Calculated properties

Calculations on the gas-phase ion-pair formation e⁻ + MnBr(CO)2 → MnBr(CO)⁻ + CO⁺ + e⁻ with CCSD(T)//ωB97X-D3(BJ) (remark: not checked against measurements) yield a 0 K thermochemical threshold energy of 13.34 eV.
Calculations on the Cl-S pair (Cl on Cu's site and S on Cu's site) in Cu in Fm-3m (108-site supercell, 3.03 Å apart, on lattice sites 2.53 Å apart, sharing no host neighbours) with PBEsol on rescaled r2SCAN geometries (remark: the same calculation in r2SCAN missed its lab check on indium's pairs in Cu and Ag; the interaction reaches far, so further shells and periodic images may matter) yield a binding energy (positive for attraction) of 0.412 eV.
With optB88-vdW//rev-vdW-DF2, we obtain for the reaction CHCHCHC(C)CH* → CHCHCH* + CHCC* on Ni-terminated δ-Ni2Si(100) (axes b < a < c) (remark: the same calculation in rev-vdW-DF2 missed its lab check) a transition-state energy relative to the adsorbed reactant of 1.64 eV.
Calculations on the bond scission of adsorbed CH2CO that gives CH2C* and O* on tungsten (110) with rev-vdW-DF2 (remark: not checked against measurements) yield a ΔE_rxn (species adsorbed separately) of -1.66 eV.
Calculations on AlMe2Cl adsorbed on bare Si0.5Ge0.5(100), with buckled dimers (p(2×2)) (coverage 0.82 per nm², reacted: split into AlCH3Cl (on Ge and Si) and CH3 (on Si), 1 Al-C bond opened) with r2SCAN+rVV10 (remark: this method missed its lab check; one random arrangement of the alloy; counts from the monomer, though the vapour can be largely dimers; other products may be lower) yield an E_ads for reactive adsorption from the gas phase (negative if exothermic) of -2.41 eV.
Calculations on L21 AgAuZn2 (DFT-r2SCAN optimised crystal structure) with PBEsol + Boltzmann transport with a constant mean free path (remark: the same calculation in r2SCAN missed its lab check) yield an apparent Hall density at T = 295 K based on the magnitude of the average RH of 12.3 ×10²² cm⁻³ and a Hall mobility at 295 K divided by the mean free path in nm of 0.597 cm2/V·s.
With DD-RSH-CAM, we obtain for a Cr interstitial in Al7N8Sc in Cm (alloy with ordered site occupancies) (remark: a lower state may be missing; this method missed its lab check on levels) an E_ZPL (hole capture, initial charge +2) of 3.13 eV, a Franck–Condon relaxation energy on hole trapping by the +2 charge state of 0.78 eV, an average phonon energy ⟨ħω⟩ for hole trapping at a defect of charge +2 of 87 meV, a classical activation barrier to radiationless hole capture at a centre of charge +2 of 1.76 eV, an Eem (radiative h⁺ capture, initial charge +2) of 2.35 eV and a spectral width of the emission at room temperature (h⁺ capture, initial q = +2) of 0.64 eV.
Calculations on a Ca interstitial in c-silicon (charge +1, spin 1/2, about C3v symmetry, nucleus: Si with 4 Si at 2.34 to 2.49 Å and 1 Ca at 2.81 Å, 2.81 Å from the atom with the most spin, mean of 3 alike) with PBEsol on HSE06 geometries (remark: probably depends on the cell's size; the isotropic part lacks core polarization) yield a Si-29 contact hyperfine constant of 2.16 MHz and a ²⁹Si anisotropic HFCC A_aniso (A∥ = A_iso + 2A_aniso) of -0.93 MHz.
With HSE06, we obtain for H on S's site in free-standing monolayer 1T-HfS2 (remark: such sites, shapes and spins missed their lab check) a net spin polarization N_↑ − N_↓ in the +1 charge state of 0.0 μB, a distance from H to the nearest Hf atom, charge state q = +1 of 2.29 Å and a net atomic charge of H from Bader analysis, charge state +1 of -0.65 e.
Calculations on Fe on the Hf site in monoclinic hafnium oxide (total spin moment of 5 μB in the +1 charge state and 4 μB in the 0 charge state) with r²SCAN (remark: the spin is unsure; one charge would lose its carrier to a band; such values missed their lab check) yield a 1D effective phonon energy ħΩ, charge +1, +1/0 CCD of 20 meV, a Franck–Condon relaxation energy in charge state 0 after a vertical transition from charge state +1 of 0.93 eV, a Huang–Rhys S of the final charge state 0 after a vertical transition at the geometry of charge state +1 of 25, a 1D effective phonon energy ħΩ, charge 0, +1/0 CCD of 29 meV and a FWHM at 0 K of the luminescence from electron capture by a centre of charge +1 of 0.52 eV.
With harmonic transition-state theory on RPBE//rev-vdW-DF2, we obtain for the bond scission of adsorbed MoCl5 that gives MoCl4* and Cl* on molybdenum (110) (remark: the path may rise further; it probably has a faster way to split; only an estimate, as no saddle converged; further bonds break past the saddle) a log10 kf(200 °C) in s⁻¹ of 13.0, a log10 kf(300 °C) in s⁻¹ of 13.0, a log10 kf(400 °C) in s⁻¹ of 12.9, a log10(k_rev/s⁻¹) at 300 °C, per site at unit coverages of 1.4 and a log10 of the fraction of gas-phase collisions with the surface that lead to reaction at 300 °C of 0.0.
Calculations on the etch step (*NH)3SiF + HF(g) + H2O(g) → (*NH)2SiF2 + *NH2 + H2O(g) (HF breaking the Si-N back bond, with H2O as the proton's relay; NH in place of three of the site's O neighbours) on hydroxylated (101) surface of α-cristobalite SiO2 with 4.9 single silanol groups nm⁻² (cell area 1.63 nm²) with transition-state theory on rev-vdW-DF2//r2SCAN+rVV10 (remark: r2SCAN+rVV10 missed its lab check on barriers; a lower path may exist) yield a log10 of the unimolecular rate constant in s⁻¹ at 25 °C, adsorbed state to transition state of -8.4, a log10 of the unimolecular rate constant in s⁻¹ at 250 °C, adsorbed state to transition state of 0.0 and a log10 of the unimolecular rate constant in s⁻¹ at 600 °C, adsorbed state to transition state of 4.5.
Calculations on thiophene adsorbed on amorphous Al2O3 film surface with an areal OH density of 7.2/nm² (supercell area of 1.11 nm²) with optB88-vdW//r2SCAN+rVV10 (remark: not checked against measurements; includes a surface proton's move; one patch of a glass that a learned potential made; the slab has a lower form) yield an energy of molecular adsorption, with negative values meaning bound of -0.80 eV.
Calculations on isolated platinum adatom on an unsupported 2H-WSe2 monolayer with rev-vdW-DF2 (remark: not checked against measurements) yield a formation energy of the neutral defect relative to bulk fcc Pt of 3.21 eV.
With scalar-relativistic r2SCAN, we obtain for the V–Rh pair (neutral atoms, isolated) (lowest-energy state found, classical scattering from the repulsive branch, Rh incident on V at rest, as a function of laboratory energy) (remark: not checked against measurements) a nuclear stopping cross section per target atom at a projectile energy of 302 eV of 487 eV Å², a nuclear stopping cross section per target atom at a projectile energy of 906 eV of 950 eV Å², a nuclear stopping cross section per target atom at a projectile energy of 3020 eV of 1810 eV Å² and a nuclear stopping cross section per target atom at a projectile energy of 9060 eV of 2830 eV Å².
Calculations on (0001)-oriented WZ AlN between two shorted LaNiO3(001) electrodes terminated by NiO2 planes (8 cation planes thick, cubic perovskite LaNiO3 strained to fit the film, single domain, planes counted from the interface that the polarization points away from) with r2SCAN+rVV10 (remark: not checked against measurements; an electrode reconstructed; an interface reacted) yield a DOS at the Fermi level in cation layer 7 of 0.0013 per eV per cation and a DOS at the Fermi level in cation layer 8 of 0.0021 per eV per cation.
Calculations on H2 adsorbed on a full inhibitor layer of hexafluoroacetylacetone (enol) (bound by Hhfac → C5HO2F6* + ½ H2; 2.5 per nm²) on bare Ru(0001) (1.57 nm² cell) with r2SCAN+rVV10 (remark: this method missed its lab check on layers' densities and losses; the adsorbed molecule has a nearly broken bond) yield an energy of molecular adsorption, with negative values meaning bound of -0.27 eV.
Calculations on gaseous Al(NEtMe)3 (name: tris(ethylmethylamido)aluminium) with PBE0-D3(BJ)//ωB97X-D3(BJ) yield a first vertical ionization energy of 7.34 eV.
Calculations on a free-standing (0001) slab, 0.42 nm thick, of VSi2 (vanadium disilicide) in P6_222 (thickness 2 ML, temperature 300 K, current direction [10-10]) with PBEsol on rescaled r2SCAN geometries (remark: not checked against measurements) yield a conductance per unit width in the ballistic limit (Fermi energy shifted by -0.2 eV) of 2.77 G₀/nm, a conductance per unit width in the ballistic limit (Fermi energy shifted by -0.1 eV) of 2.10 G₀/nm, a conductance per unit width in the ballistic limit (Fermi energy shifted by +0.1 eV) of 2.40 G₀/nm and a conductance per unit width in the ballistic limit (Fermi energy shifted by +0.2 eV) of 2.93 G₀/nm.
Calculations on Si–O bond cleavage by aqueous OH⁻ in the low-k organosilicate cluster model Si(CH3)2(OH)-OSi(OH)3 (3 extra explicit H2O, [etchant] = 1 M, associative pathway) with ωB97M-V/SMD//B3LYP-D4 (remark: this method missed its lab check) yield a ΔEel(separated reactants → reactant complex) of -102.0 kJ mol⁻¹, a ΔE‡_el (separated reactants → TS1, Si-O bond formation) of -31.2 kJ mol⁻¹, an electronic energy of the adduct intermediate relative to the separated reactants of -47.8 kJ mol⁻¹, a relative electronic energy of TS2 (Si-O scission, separated reactants as zero) of -34.7 kJ mol⁻¹ and a relative electronic energy of the product complex (separated reactants set to zero) of -86.9 kJ mol⁻¹.
With DD-PBE0 on r2SCAN geometries, we obtain for an isolated Ru atom dissolved interstitially in a-C:H (H atomic fraction 36%) (averaged over cells with only the lowest-energy site of each counted) (remark: not checked against measurements; the glass is a bond-switching model) a (+1/0) defect level above the top of the valence band of 1.40 eV and a (0/-1) defect level above the top of the valence band of 2.88 eV.
Calculations on gaseous SiCl(OH)3 (name: chlorotrihydroxysilane) with B2GP-PLYP-D3(BJ)//ωB97X-D3(BJ) (remark: not checked against measurements; the ion is at best metastable) yield an EA (adiabatic, anion made up of loosely associated fragments) of -0.24 eV and an anion VDE (anion is a weakly bound complex of fragments) of 4.05 eV.
With PBEsol ΔSCF on r2SCAN geometries, we obtain for Mg on the In site in cubic indium phosphide in F-43m (charge -1, atom: P with 1 Mg at 2.51 Å and 3 In at 2.53 Å, 2.5 Å from the defect) (remark: such values missed their lab check, which had only other elements; one k-point can split like atoms by about 0.3 eV) a P 2p binding energy shift with respect to the pristine bulk of -0.56 eV.
With r2SCAN-D4//ωB97X-D3(BJ), we obtain for the process e⁻ + Ti(SH)4 → Ti(SH)3 + SH⁻ (dissociative attachment, gas phase) (remark: not checked against measurements) a 0 K thermochemical threshold energy of 1.05 eV.
With r2SCAN (VASP), we obtain for Ca on Al's site at the intrinsic stacking fault on (111) in Al in Fm-3m (remark: not checked against measurements) a ΔE_seg (site adjacent to the fault plane, nearest position, negative = segregation favored) of -0.255 eV.
Calculations on Mg/Zr co-substituted wurtzite GaN with cation-site fractions of 8.33% Mg and 8.33% Zr ((0001) film, +2% epitaxial strain, one Ga40Mg4Zr4N48 SQS supercell, single-domain state) with GGA-PBEsol (remark: not checked against measurements) yield an elastic stiffness C11 of 276 GPa, an elastic stiffness C12 of 104 GPa, an elastic stiffness C13 of 93 GPa, an elastic stiffness C33 of 268 GPa and an elastic stiffness C44 of 84 GPa.
Calculations on an O atom (bonded to 1 In, 1 Ga and 1 Zn; 3.33 Å from the defect) at an O vacancy holding two H (charge 0; as two H on metals; the missing O was bonded to 1 In, 1 Ga and 1 Zn; nearest metals Zn at 2.6 Å, In at 2.6 Å, Ga at 2.7 Å, Zn at 2.9 Å and Zn at 3.2 Å) in a-InGaZnO4 (low density, 5.53 g/cc) with HSE06 on r2SCAN geometries (remark: such values missed their lab check; a learned potential made the glass) yield a C_Q(¹⁷O) of 5.70 MHz.
With GGA-PBEsol, we obtain for the complex formed by a H interstitial and a F interstitial in germanium-I (at the measured lattice, charge 0, C3v symmetry, local vibrational mode: the highest of 3, mainly a stretch of Ge-H) (remark: the structure may be metastable in r2SCAN; rough, as the stretch pulls hard on its neighbours) a harmonic vibrational frequency (64-site supercell, single k-point) of 1991 1/cm.
With PBE0-D3(BJ)//ωB97X-D3(BJ), we obtain for the gas-phase ion-pair process e⁻ + In(OH)2 → In(OH)⁺ + OH⁻ + e⁻ (remark: not checked against measurements) a 0 K thermochemical threshold energy of 9.11 eV.
Calculations on a Ga atom (neighbours O at 1.81, 1.82 and 1.83 Å; nearest metal Ga at 2.71 Å; 1.75 Å from the defect) at an O vacancy (charge +1; the missing O was bonded to 1 In and 2 Ga; nearest metals Ga at 1.7 Å, Ga at 1.7 Å, In at 2.6 Å, In at 3.6 Å and In at 3.9 Å) in non-crystalline In-Ga oxide of metal composition In:Ga = 1:1 with HSE06 on r2SCAN geometries (remark: not checked against measurements; a learned potential made the glass; this method's Ga and In couplings were 30 to 70% too small in two measured radicals; the isotropic part lacks core polarization; this form is never the stable one in HSE06) yield a ⁶⁹Ga Fermi-contact hyperfine constant of 604 MHz, a gallium-69 principal hyperfine value of least magnitude of 549 MHz, a ⁶⁹Ga hyperfine tensor eigenvalue of second-largest magnitude of 552 MHz and a principal ⁶⁹Ga hyperfine coupling constant of largest magnitude of 712 MHz.
Calculations on the reaction Ti(CH3CH(CH3)O)4(g) + 3 Al(CH3CH(CH2)CH3)3(g) → Al3Ti(s) + 9 CH3C(CH2)CH3(g) + 4 CH3C(CH3)O(g) + 13/2 H2(g) with r2SCAN+rVV10//rev-vdW-DF2 (remark: this method missed its lab check, putting depositions too far uphill) yield an electronic energy of reaction of 13.10 eV, a ΔG at 200 °C with each gas at 1 bar of 0.07 eV, a ΔG at 300 °C with each gas at 1 bar of -2.23 eV and a ΔG at 400 °C with each gas at 1 bar of -4.53 eV.
Calculations on one H2O molecule in a-C:H with 36 at.% H (modeled as C96H54) with rev-vdW-DF2 on r2SCAN+rVV10 geometries (remark: not checked against measurements; the glass is a bond-switching model; for the intact gas, which may also react with the glass) yield a permeation energy barrier ΔE_perm (top of the easiest pathway through the glass, with the free gas as zero), median value for 5 cells of 1.06 eV and a median diffusion activation energy ED (5 cells, maximum along the most favourable pathway through the glass, measured from the most stable site) of 1.49 eV.